DFT results

Q: What does revM11 give for the rubidium calcium zinc sulfide Rb2CaZn2S4 in #12?
A: The calculated minimum direct energy gap is 8.361 eV.

Task: estimate the GW (G0W0 from HSE06) result for the indium oxide In2O3 in #36 (+3% biaxial strain in the (001) plane, other dimensions held).
Answer: calculated minimum direct energy gap 3.146 eV
Measurements on unstrained In2O3 (cubic, Ia-3) find a band gap of 2.8 eV.

Task: estimate the CAM-B3LYP result for MgAg2SiSe4 in #121.
Answer: calculated minimum direct energy gap 4.433 eV

Q: What does AM05 give for BaCaAl4Se4Te4 in #21?
A: The calculated minimum direct energy gap is 2.662 eV.

Task: estimate the evGW@r2SCAN result for LiBa4Bi3O12 in Im-3m.
Answer: calculated minimum direct energy gap 2.505 eV and optical transition energy (median) 9.200 eV

Q: What does LDA give for ordered GeSe0.25Te0.75 in #26?
A: The calculated minimum direct energy gap is 0.394 eV.

Q: What does HSE06+D3(BJ) give for monoclinic benzene (C6H6)?
A: The calculated minimum direct energy gap is 5.423 eV.

Task: estimate the M11 result for rhombohedral AgBiSe2 (at 6 GPa).
Answer: calculated minimum direct energy gap 5.372 eV and optical transition energy (median) 7.029 eV